compound	space group	system	functional	remark	result
m-hafnium oxide	-	Sc_Hf, charge +1, spin 1, about C1 symmetry, nucleus: O with 3 Hf at 2.04 to 2.14 Å, 2.71 Å from the atom with the most spin	r2SCAN on HSE06 geometries	a lower, rearranged state exists	C_Q(¹⁷O) 0.75 MHz; integrated spin magnetization in the atom's Voronoi volume 0.053 electrons
HZO	Pc	W_Hf-V_O, polar orthorhombic phase, Hf and Zr in alternate (001) planes, charge 0, spin 1, on the O site with 2 Hf and 2 Zr at a mean 2.19 Å, about C1 symmetry, nucleus: O with 1 Hf at 2.14 Å, 2 Zr at 2.15 to 2.21 Å and 1 W at 2.17 Å, 2.17 Å from the atom with the most spin	r2SCAN on HSE06 geometries	-	C_Q(¹⁷O) -2.95 MHz; integrated spin magnetization in the atom's Voronoi volume 0.057 electrons
corundum (alumina)	-	Mg_Al-Mg_Al, charge 0, spin 1, about Ci symmetry, nucleus: O with 4 Al at 1.87 to 2.04 Å, 2.51 Å from the atom with the most spin, mean of 2 alike	DD-PBE0 on HSE06 geometries	the sign means little, as η is near 1	C_Q(¹⁷O) -0.93 MHz
monoclinic zirconia	-	Ti_Zr-V_O, charge 0, spin 1, on the O site with 3 Zr at a mean 2.09 Å, about C1 symmetry, nucleus: O with 3 Zr at 2.06 to 2.12 Å, 3.67 Å from the atom with the most spin	r2SCAN on HSE06 geometries	-	C_Q(¹⁷O) 0.82 MHz; integrated spin magnetization in the atom's Voronoi volume 0.031 electrons